Crystal & Space group & System & Functional & Remark & Result \\
\hline
wurtzite aluminum nitride & P63mc & Al-site vacancy next to a C-on-N substitution, charge -1, spin 1/2, about Cs symmetry, nucleus: Al with 3 N at 1.87 to 1.92 Å and 1 C at 1.94 Å, 3.12 Å from the atom with the most spin & DD-PBE0 on HSE06 geometries & this charge is never the stable one & quadrupole coupling eQVzz/h of ²⁷Al 5.56 MHz; net spin on the atom (in its Voronoi cell) 0.000 electrons \\
α-quartz SiO2(0001) with 9.7 geminal silanols per nm² & - & etch step (*O)2SiF2 + NH3(g) → (*O)SiF2(NH2) + *OH (NH3 breaking the Si-O back bond), 1.44 nm² cell & r2SCAN+rVV10 & - & zero-point correction to the activation barrier (from the adsorbed state) 0.02 eV; zero-point correction to the transition-state energy (relative to the separated reactants) 0.12 eV; zero-point correction to the adsorption energy before reaction 0.1 eV; zero-point correction to the reaction energy (from the separated reactants to the product) 0.08 eV \\
p(2×2) asymmetric-dimer reconstruction of clean Si(100) & - & surface Si atom (bonded to 3 Si, and to C of the adsorbate; 0.3 Å below the adsorbate-free surface's top heavy atom; one of 2 alike) beside reacted Pt(MeCp)Me3 (split into C8H13Pt (on Si) and CH3 (on Si)), adsorbate coverage of 0.85 per nm² & r2SCAN+rVV10 & other products may be lower & shortest bond length Si-Si 2.34 Å; longest bond length Si-Si 2.42 Å; bond length Si-C (to the adsorbate) 1.90 Å \\
Ru(10-11) with adsorbed CH3C(CH2)CC(CH2)CH3 & - & - & optB88-vdW//rev-vdW-DF2 & the same calculation in rev-vdW-DF2 missed its lab check & formation energy (against CH4(g) and H2(g)) 4.11 eV \\
Mo(111) with adsorbed N2 & - & - & rev-vdW-DF2 & this method missed its lab check & adsorption energy (negative if bound) -1.41 eV; formation energy (against NH3(g) and H2(g)) 0.28 eV \\
gaseous Ti2(C6H18N4Si)2(NMe2)4 in the saturated vapor over solid Ti2(C6H18N4Si)2(NMe2)4 (C6H18N4Si has SMILES CN(C)[Si]([N-2])(N(C)C)N(C)C) & - & P-1 molecular crystal with 1 formula unit in the primitive unit cell & PBE0-D4//rev-vdW-DF2 & the same calculation in rev-vdW-DF2 missed its lab check on differences between like compounds; melting and decomposition are ignored; this method overstates metal-organics' vapor pressures, on average over tenfold & mole fraction (at the temperature where the vapor pressure is 1 Torr) 1 \\
bare (0001) surface of α-Al2O3 & - & surface Al atom (bonded to 5 O; 1.6 Å below the adsorbate-free surface's top heavy atom) beside reacted NbCl5 (split into Cl4Nb (on Al and O) and Cl (on Al)), adsorbate coverage of 0.73 per nm² & PBEsol ΔSCF on r2SCAN+rVV10 geometries & its lab check passed, but had no case like this; other products may be lower & core-level Al 2p3/2 binding-energy shift (relative to the substrate's own line) 0.62 eV \\
diffusion of the Si self-interstitial along the (211) twin boundary in C11b MoSi2 & - & - & RPBE & not checked against measurements & segregation energy from the same defect in bulk MoSi2 (negative if bound) -3.78 eV \\
cesium–mercury neutral-atom pair in isolation & - & pair energy minus the sum of the isolated-atom energies, lowest state found & scalar-relativistic PBE0 & not checked against measurements & interaction energy (0.4 Å apart) 9215.2 eV; interaction energy (0.45 Å apart) 6465.2 eV; interaction energy (0.5 Å apart) 4694.0 eV; interaction energy (0.6 Å apart) 2629.3 eV; interaction energy (0.7 Å apart) 1527.9 eV; interaction energy (0.8 Å apart) 932.8 eV \\
InGaZnO4 & P2/m & Sn on In's site next to a vacancy of In, Ga and Zn ordered in rows, charge -1, spin 1/2, on the In site with 6 O at a mean 2.19 Å and the In site with 6 O at a mean 2.19 Å, about C1 symmetry, nucleus: O with 1 Zn at 2.02 Å and 2 In at 2.23 Å, with the most spin & DD-PBE0 on HSE06 geometries & - & isotropic ¹⁷O hyperfine coupling a -50.4 MHz; axial ¹⁷O hyperfine coupling b (A∥ = a + 2b) -133 MHz; quadrupole coupling eQVzz/h of ¹⁷O -14.6 MHz; net spin on the atom (in its Voronoi cell) 0.927 electrons \\
aqueous cleavage of the B-O bond of B(OH)2-OSi(OH)3 (a cluster model of borosilicate glass) by HF with HCl & - & explicit solvation by 3 extra waters, 1 molar etchant in preassociated form, associative channel, distinct from the lowest channel identified & PBE0-D3(BJ)/SMD//B3LYP-D4 & this method missed its lab check & Gibbs energy barrier at 25 °C (largest rise from the reactants or any minimum reached first) 42.7 kJ/mol \\
D022 TaPd3 & I4/mmm & - & LAK & not checked against measurements & product ρλ of resistivity and mean free path (constant mean free path, along a) 13.7 ×10⁻¹⁶ Ω m²; product ρλ of resistivity and mean free path (constant mean free path, along c) 18.1 ×10⁻¹⁶ Ω m²; product ρλ of resistivity and mean free path (constant mean free path, averaged over directions) 14.9 ×10⁻¹⁶ Ω m² \\
free-standing Hf0.5Zr0.5O2 slab (parent phase: monoclinic P21/c, orientation: (010), cation layers: 6) & - & interleaved Hf and Zr planes, top and bottom surfaces each with 1 NH3 adsorbed per 27 Å² cell & r2SCAN+rVV10 & not checked against measurements & surface stress along the cell's 5.11 Å edge (positive if tensile) -0.13 N/m; surface stress perpendicular to the cell's 5.11 Å edge (positive if tensile) 1.66 N/m; magnitude of the shear surface stress along the cell's 5.11 Å edge 1.21 N/m \\
gas-phase dissociative ionization e⁻ + SnH3Et → SnH2Et⁺ + H + 2 e⁻ & - & - & r2SCAN-D4//ωB97X-D3(BJ) & not checked against measurements & thermochemical threshold energy at 0 K 10.20 eV \\
gas-phase dissociation BCl2(OEt)⁺ → BCl2 + OEt⁺ (rearranged) & - & - & ωB97M-V//ωB97X-D3(BJ) & not checked against measurements & dissociation energy at 0 K 1.51 eV \\
rutile TiO2 with 2 Ti replaced by Ga and 1 oxygen vacancy in a supercell of 8 formula units & - & lowest-energy configuration found, (110) film epitaxially strained to SnO2, space group P1, axes of the ideal rutile cell with a ≤ b & r2SCAN+rVV10 & not checked against measurements; for one orientation of the dopants; undoped rutile TiO2 comes out much too soft; includes local shifts around the defects & mean polar displacement of Ti along a 0.138 Å; mean polar displacement of Ti along b 0.041 Å; mean polar displacement of Ti along c 0.037 Å \\
gas-phase reaction Al(C2H5)2(dmap) → AlH(C2H5)(dmap) + C2H4 & - & dmap: 1-dimethylamino-2-propoxide & r2SCAN-D4//PBE0-D3(BJ) & the same calculation in ωB97M-V missed its lab check & reaction enthalpy at 298 K 124.0 kJ/mol \\
gas-phase reaction AlMe2(NHEt) → AlHMe2 + HN=CHMe & - & - & transition-state theory on r2SCAN-D4//PBE0-D3(BJ) & not checked against measurements; the saddle lies below the separated products & log10 of the high-pressure rate constant in s⁻¹ (200 °C) -2.4; log10 of the high-pressure rate constant in s⁻¹ (300 °C) 0.7; log10 of the high-pressure rate constant in s⁻¹ (400 °C) 2.6 \\
amorphous In-Ga oxide (In:Ga = 1:1) & - & O atom (bonded to 1 In and 2 Ga; 2.94 Å from the defect) at an O vacancy holding two H (charge 0; as two H on metals; the missing O was bonded to 1 In and 2 Ga; nearest metals Ga at 1.8 Å, In at 2.1 Å, Ga at 2.9 Å, Ga at 3.0 Å and Ga at 3.3 Å) & DFT (r2SCAN) & not checked against measurements; a learned potential made the glass; includes a lasting rearrangement of the glass; with the core hole its sign may differ & initial-state O 1s binding-energy shift (relative to its element's mean in the defect-free film) -0.12 eV; initial-state O 1s binding-energy shift (relative to the same atom without the defect) -0.29 eV \\
Cu(111) (clean surface) & - & reaction [C4H8S]H* + RuO4 → [C4H8S]ORuO2(OH)* at a full inhibitor layer of butanethiol (bound by BuSH → C4H9S* + ½ H2; 6.1 per nm²), 1.48 nm² supercell & optB88-vdW//r2SCAN+rVV10 & not checked against measurements & reaction energy (from the separated reactants to the adsorbed products) -1.06 eV \\
wurtzite gallium(III) nitride & - & Mo-on-Ga substitution & r2SCAN with HSE06 band edges & less sure for a partly filled d or f shell; an unsure finite-size correction; the host's gap may be too narrow & transition level above valence band (+3/+2) 1.02 eV; transition level below conduction band (+3/+2) 2.20 eV \\
gas-phase dissociation Li(allyl)⁺ → Li⁺ + allyl & - & - & ωB97M-V//ωB97X-D3(BJ) & not checked against measurements & dissociation energy at 0 K 1.09 eV \\
HNEtMe adsorbed on bare Co(0001) & - & coverage 1.19 per nm², intact & rev-vdW-DF2 & - & shortest bond from adsorbate N to surface Co 2.14 Å \\
amorphous Si3N4 with 4.3×10¹⁴ cm⁻² NH2 and 4.3×10¹⁴ cm⁻² NH & - & reaction NH2* + HCOOH → O2CH* + NH3, 1.16 nm² supercell, gas pressure 10 Pa & transition-state theory on optB88-vdW//r2SCAN+rVV10 & not checked against measurements; its edge-sharing tetrahedra may be unusually reactive; one patch of a glass that a learned potential made; the slab has a lower form & Arrhenius activation energy of desorption of the gaseous product (250 °C) 0.20 eV; log10 of the rate constant of desorption of the gaseous product in s⁻¹ (250 °C) 12.8 \\